First-principles data

At the r²SCAN+rVV10 with HSE06 band edges level, a substitutional La impurity at the Hf site (LaHf) in 1T-HfS2 (remark: further charges may be stable) shows an E(3+/-) - E_VBM of 0.20 eV and an E_CBM - E(3+/-) of 1.66 eV.